First-principles data

BiAsSe2(11-23) surface [R-3m]
functional: GGA-PBEsol
surface formation energy: 0.1 J/m2

KNaSnSi3As6 [P-1]
functional: r²SCAN
K_0: 33 GPa

RuPS [P2_1/c]
functional: r2SCAN+rVV10
net magnetization: 0.0 μB per atom

scandium sulfide (Sc3S4) [I4/mmm]
functional: r²SCAN
root mean square Fermi velocity: 6.12 10⁵ m/s
plasma energy along the a direction: 3.85 eV
plasma frequency for light polarized along b: 3.85 eV
plasma frequency along the c axis: 3.10 eV